{"compound": "anatase TiO₂", "space_group": "I4₁/amd, tetragonal", "system": "Ni_Ti center, ground-state structure at each charge state q", "method": "r2SCAN", "remark": "the supercell may bias an open shell's anisotropy; not checked against measurements", "dΔE_f/dε for (001) in-plane biaxial strain (positive in tension), q = -1, εF = 0 at the VBM [meV/%]": -101, "linear coefficient of E_f(ε) for uniaxial stress in the [100] direction, ε > 0 in tension, charge state -1, εF at the VBM [meV/%]": -41}
{"compound": "α-Al₂O₃", "system": "W_Al center, ground-state structure at each charge state q", "method": "r2SCAN", "remark": "the supercell may bias an open shell's anisotropy; not checked against measurements", "biaxial strain coefficient of the formation energy, (001) plane, tensile strain positive, charge state q = 0 [meV/%]": -266, "strain derivative of the defect formation energy under uniaxial tension along [100], charge state 0 [meV/%]": -94}
{"compound": "rutile GeO₂", "system": "Ag_Ge center, ground-state structure at each charge state q", "method": "HSE06", "remark": "the supercell may bias an open shell's anisotropy; not checked against measurements", "biaxial strain coefficient of the formation energy, (001) plane, tensile strain positive, charge state q = 0 [meV/%]": -165, "strain derivative of the defect formation energy under uniaxial tension along [100], charge state 0 [meV/%]": -45}
{"compound": "monoclinic HfO₂", "space_group": "P2₁/c, monoclinic", "system": "Rh_Hf center, ground-state structure at each charge state q", "method": "DD-r²SCAN", "remark": "the supercell may bias an open shell's anisotropy; not checked against measurements", "biaxial strain coefficient of the formation energy, (001) plane, tensile strain positive, charge state q = 0 [meV/%]": 108, "strain derivative of the defect formation energy under uniaxial tension along [100], charge state 0 [meV/%]": 2}
{"compound": "β-Si₃N₄", "system": "v_Si center, ground-state structure at each charge state q", "method": "HSE06", "remark": "the supercell may bias an open shell's anisotropy; not checked against measurements", "biaxial strain coefficient of the formation energy, (001) plane, tensile strain positive, charge state q = 0 [meV/%]": 84, "lowest slope of formation energy vs. tensile strain among defect orientations, uniaxial stress along [100], charge 0 [meV/%]": -22, "strain derivative of the defect formation energy for uniaxial stress along [100] (tensile strain positive), charge state 0, maximum over defect orientations [meV/%]": 115}
{"compound": "cubic Y₂O₃", "system": "F_O-F_O complex, ground-state structure at each charge state q", "method": "r2SCAN", "remark": "the supercell may bias an open shell's anisotropy; not checked against measurements", "biaxial strain coefficient of the defect formation energy ((001) plane, tensile positive), lowest value over all orientations, charge state -1, Fermi energy at the valence-band edge [meV/%]": -108, "upper bound over defect orientations of the formation energy change per unit tensile biaxial strain in the (001) plane, charge -1, Fermi level at VBM [meV/%]": -70, "strain derivative of the defect formation energy for uniaxial stress along [110] (tensile strain positive), charge state -1, EF at the VBM, minimum over defect orientations [meV/%]": -49, "maximum strain derivative of the defect formation energy over orientations, uniaxial tension along [110], charge state -1, Fermi level at the VBM [meV/%]": -17}
{"compound": "quartz (SiO₂)", "space_group": "P3₂21, trigonal", "system": "As_Si-N_O complex, ground-state structure at each charge state q", "method": "r2SCAN", "remark": "the supercell may bias an open shell's anisotropy; not checked against measurements", "dΔE_f/dε for (001) in-plane biaxial strain (positive in tension), q = +1, εF = 0 at the VBM [meV/%]": 23, "strain derivative of the defect formation energy for uniaxial stress along [100] (tensile strain positive), charge state +1, EF at the VBM, minimum over defect orientations [meV/%]": 1, "maximum strain derivative of the defect formation energy over orientations, uniaxial tension along [100], charge state +1, Fermi level at the VBM [meV/%]": 24}
{"compound": "monoclinic InGaZnO₄", "space_group": "P2/m, monoclinic", "system": "Sn_In-v_Ga complex, cation-ordered cell, minimum-energy defect configuration for every charge state", "method": "HSE06", "remark": "the supercell may bias an open shell's anisotropy; not checked against measurements", "dΔE_f/dε for (001) in-plane biaxial strain (positive in tension), q = -1, εF = 0 at the VBM [meV/%]": -80, "linear coefficient of E_f(ε) for uniaxial stress in the [100] direction, ε > 0 in tension, charge state -1, εF at the VBM [meV/%]": -9}
{"compound": "β-Ga₂O₃", "system": "Al_Ga-Oᵢ complex, ground-state structure at each charge state q", "method": "r2SCAN", "remark": "the supercell may bias an open shell's anisotropy; not checked against measurements", "dΔE_f/dε for (001) in-plane biaxial strain (positive in tension), q = +1, εF = 0 at the VBM [meV/%]": -89, "linear coefficient of E_f(ε) for uniaxial stress in the [100] direction, ε > 0 in tension, charge state +1, εF at the VBM [meV/%]": -2}
{"compound": "rutile SnO2", "space_group": "P42/mnm", "system": "Cu on Sn's site, in its lowest form at each charge", "method": "r2SCAN", "remark": "the spin is unsure; the supercell may bias an open shell's anisotropy; not checked against measurements", "biaxial strain coefficient of the formation energy, (001) plane, tensile strain positive, charge state q = 0 [meV/%]": 50, "strain derivative of the defect formation energy under uniaxial tension along [100], charge state 0 [meV/%]": 10}
{"compound": "orthorhombic Si₂N₂O", "space_group": "Cmc2₁, orthorhombic", "system": "Cr_Si center, ground-state structure at each charge state q", "method": "r2SCAN", "remark": "the supercell may bias an open shell's anisotropy; not checked against measurements", "dΔE_f/dε for (001) in-plane biaxial strain (positive in tension), q = -1, εF = 0 at the VBM [meV/%]": -181, "linear coefficient of E_f(ε) for uniaxial stress in the [100] direction, ε > 0 in tension, charge state -1, εF at the VBM [meV/%]": -105}
{"compound": "HfZrO4", "space_group": "Pc", "system": "C on O's site next to N on O's site, an ordered alloy, in its lowest form at each charge", "method": "HSE06", "remark": "the supercell may bias an open shell's anisotropy; not checked against measurements", "biaxial strain coefficient of the formation energy, (001) plane, tensile strain positive, charge state q = 0 [meV/%]": -317, "strain derivative of the defect formation energy under uniaxial tension along [100], charge state 0 [meV/%]": -122}